Nb2SSe3 (P3m1) by PBE+D3(BJ) → heat of formation -0.9 eV atom⁻¹
TaNb2P3 (P2/m) by r²SCAN → ρ 7.792 g/cm3, mean NN distance 2.478 angstrom, unit cell dimension a 6.249 angstrom, cell parameter along the b axis 3.573 angstrom, c-axis length 8.774 angstrom, β angle of the conventional unit cell 90.17 degrees
ordered Si0.875Ge0.125 (P-43m), +2.4% biaxial strain in (001), no Poisson relaxation by GGA-PBEsol → energy relative to the unstrained structure 14.69 meV per atom, average in-plane normal stress (+ tensile, − compressive) 4.598 GPa
InGa2Sb3 (I-4m2), -1.2% (100) biaxial strain by PET-OMAD-S+D3(BJ) (machine-learned potential) → energy relative to the unstrained structure 2.607 meV per atom, average in-plane normal stress (+ tensile, − compressive) -1.174 GPa
Pb2SnTiO6 (P4/mmm) by GGA-PBE → atomic volume 13 Å3/atom
silver tantalate (R-3c) by GGA-PBEsol → calculated E_gap 1.7 eV
AgF2 (Fm-3m) by LDA (remark: doubtful: it includes the strain energy of another functional's geometry) → heat of formation -1.1 eV atom⁻¹ [measured: AgF2 (Pbca): formation enthalpy = -87.3 kcal/mol (298 K)]
ordered LiGa0.5Al0.5O2 (C2/m), +3% (001) biaxial strain by GGA-PBEsol → atomic volume 9 Å3/atom
cubic perovskite BZO, +4.5% (001) biaxial strain by GGA-PBE → calculated E_g^dir 3.045 eV [measured: unstrained BaZrO3 (cubic perovskite, Pm-3m): smallest direct gap = 5.3 eV (Γ-Γ)]
In2GaAs3 (I-4m2) by LDA (remark: doubtful: it includes the strain energy of another functional's geometry) → heat of formation -0.2 eV atom⁻¹
TaCoW2 (F-43m) by LDA (remark: not the ground state) → density of electronic states g(E) within roughly 0.2 eV on either side of the Fermi level 1.002 states/eV per atom, average Fermi velocity 2.767 10⁵ m/s, spin polarization P close to the Fermi level -2.11 %, largest local magnetic moment (spin contribution) 0.963 Bohr magnetons
calcium fluoride (Pmc21) by PBE+D3(BJ) → heat of formation -4.1 eV atom⁻¹ [measured: CaF2 (Fm-3m): formation enthalpy = -290.2 kcal/mol (298 K)]